Simulation summary

- P4/mmm CoPt(100) on P4mm PbTiO3(100): r2SCAN+rVV10 (remark: this method failed a lab check: work of separation) work of separation 1.87 J/m²
- Ti on a CdS(000-1) substrate: r2SCAN with HSE06 band edges (remark: this method failed a lab check: a barrier's change between two contacts on one III–V crystal; this method failed a lab check: a barrier's change between two nitrides or other such compounds on Si or Ge) electron barrier 0.16 eV, hole barrier 2.00 eV; vs measured: Ti on CdS: Schottky barrier for electrons 0.84 eV (300 K)
- FeB<sub>4</sub> on a 6H-SiC(0001) substrate: r2SCAN with HSE06 band edges (remark: this method failed its lab check) electron barrier 0.19 eV, hole barrier 2.72 eV
- WSi<sub>2</sub>N<sub>4</sub>/Mo<sub>0.5</sub>W<sub>0.5</sub>Se<sub>2</sub> bilayer: HSE06 with r2SCAN's spin-orbit shift computed lower sheet's gap 1.759 eV, computed upper sheet's gap 2.730 eV
- a-SiO<sub>2</sub>/largely crystalline HfO<sub>2</sub> stack with a dipole layer of 75% Mg/25% B oxide: r2SCAN (remark: a learned potential made the glass) threshold shift -0.248 V, added thickness 1.652 Å, energy per cation from its crystalline oxide 0.079 eV
- a-GaYO<sub>3</sub> on a 3C-SiC substrate: r2SCAN (remark: a learned potential made the glass; this method failed its lab check) insulator density 4.961 g/cm³, insulator's optical permittivity 3.523
- TiSi on a BP(001) substrate: r2SCAN with HSE06 band edges (remark: this method failed a lab check: a barrier's change between two contacts on one III–V crystal; this method failed a lab check: a barrier's change between two nitrides or other such compounds on Si or Ge) electron barrier 0.78 eV, hole barrier 1.17 eV
- orthorhombic WP<sub>2</sub>(010)/rhombohedral YOF(0001) interface: r2SCAN+rVV10 (remark: this method failed a lab check: work of separation) work of separation 0.34 J/m²
- TiAl2 on AlP(001): r2SCAN with HSE06 band edges (remark: this method failed its lab check) electron barrier 0.51 eV, hole barrier 1.75 eV
- P4/mbm Nb3Si2(100) on P-3m1 BaMg2P2(10-11): r2SCAN+rVV10 (remark: this method failed a lab check: work of separation) work of separation 1.63 J/m²
- cubic TaN(100)/cubic Lu<sub>2</sub>O<sub>3</sub>(100) interface: r2SCAN+rVV10 (remark: this method failed a lab check: work of separation) work of separation 1.79 J/m²
- tetragonal Si<sub>3</sub>Ge(112) [diamond structure (110)]/tetragonal ZnSiAs<sub>2</sub>(110) heterojunction: r2SCAN+rVV10 (remark: not checked against measurements) valence offset (film less substrate) 0.30 eV, conduction offset (film less substrate) -0.57 eV
- P42/mnm GeO2(100) on Ima2 Ca2Al2O5(010): r2SCAN+rVV10 with HSE06 band edges valence offset (film less substrate) -1.70 eV, conduction offset (film less substrate) -3.24 eV
- cubic Y<sub>2</sub>O<sub>3</sub>(110)/cubic CsPbBr<sub>3</sub>(110) interface: r2SCAN+rVV10 work of separation 0.69 J/m², shortest distance across 2.24 Å, interface dipole -2.02 eV
- I4/mmm In(101) on I-42d CuInSe2(101): r2SCAN+rVV10 (remark: this method failed a lab check: work of separation) work of separation 0.74 J/m²
- InP/Zn0.375Mg0.625Se on InP(110): HSE06 + spin-orbit coupling (remark: this method failed a lab check: barrier for electrons) electron barrier from the first layer into the second 0.512 eV
- crystalline NbTaN<sub>2</sub>/a-HfO<sub>2</sub> interface: r2SCAN with HSE06 band edges (remark: a learned potential made the glass; doubtful) hole barrier 4.262 eV
- tetragonal InGaP<sub>2</sub>(001) [zincblende (100)]/cubic BeTe(100) heterojunction, coincidence cell 2: r2SCAN+rVV10 with dielectric-dependent hybrid r2SCAN band edges (remark: not checked against measurements) valence offset (film less substrate) -0.36 eV, conduction offset (film less substrate) -1.19 eV
- trigonal BaSb<sub>2</sub>O<sub>6</sub>(11-20)/cubic CdS(100) interface: r2SCAN+rVV10 work of separation 1.17 J/m², shortest distance across 2.13 Å, interface dipole -1.06 eV
- cubic Rb<sub>3</sub>AuO(100)/orthorhombic Rb<sub>2</sub>Se<sub>3</sub>(010) interface: r2SCAN+rVV10 work of separation 0.48 J/m², shortest distance across 2.70 Å, interface dipole -0.01 eV
- hexagonal V<sub>2</sub>AlC(0001)/hexagonal NbB<sub>2</sub>(10-11) interface: r2SCAN+rVV10 work of separation 4.59 J/m², shortest distance across 2.16 Å, contact potential 0.43 eV
- tetragonal AlInAs<sub>2</sub>(100) [zincblende (110)]/orthorhombic SrGd<sub>2</sub>O<sub>4</sub>(001) interface: r2SCAN+rVV10 work of separation 1.02 J/m², shortest distance across 1.76 Å, interface dipole 1.63 eV
- a-Al<sub>0.6</sub>Ga<sub>0.4</sub>O<sub>1.5</sub> on a SiGe<sub>3</sub> substrate: dielectric-dependent PBE0 (remark: a learned potential made the glass; this method failed its lab check) computed insulator gap 6.085 eV
- TiPt8 on SiGe(001): r2SCAN interface energy -1.77 J/m²
- S in place of Si at the interface of Y3Si5(0001) on Si(111), 1.3×10¹⁴ per cm²: r2SCAN (remark: a lone dopant may differ; an idealized interface; this method failed its lab check) energy relative to the main interface site (in place of Si, in the interior of Y3Si5) -0.06 eV
- BaO(110) (rock salt type)–V(110) interface: r2SCAN+rVV10 spacing 1.35 Å
- tetragonal TiAlN<sub>2</sub>(001) [rock salt (100)]/trigonal CaMg<sub>2</sub>N<sub>2</sub>(0001) interface: r2SCAN+rVV10 (remark: this method failed a lab check: work of separation) work of separation 1.64 J/m²
- Si<sub>0.75</sub>Ge<sub>0.25</sub>/Si<sub>0.3125</sub>Ge<sub>0.6875</sub> heterostructure (substrate: Si(001)): HSE06 + spin-orbit coupling electron barrier from the first layer into the second 0.169 eV, hole barrier from the first layer into the second -0.453 eV, computed first layer's gap 0.935 eV, computed second layer's gap 0.651 eV
- ZnAl<sub>2</sub>O<sub>4</sub>(001) (spinel type)–Pt(001) interface: r2SCAN+rVV10 with HSE06 band edges electron barrier 2.71 eV
- Ru<sub>2</sub>B<sub>3</sub> on a 6H-SiC(0001) substrate: r2SCAN interface energy 1.05 J/m²
- largely disordered CaSr on amorphous ZrO2: r2SCAN with HSE06 band edges (remark: a learned potential made the glass; doubtful) hole barrier 4.437 eV
- orthorhombic MoP<sub>2</sub>(010)/orthorhombic InGaN<sub>2</sub>(100) [wurtzite (11-20)] contact: r2SCAN+rVV10 with HSE06 band edges (remark: this method failed a lab check: a barrier's change between two metals on one substrate) electron barrier -0.19 eV, hole barrier 1.79 eV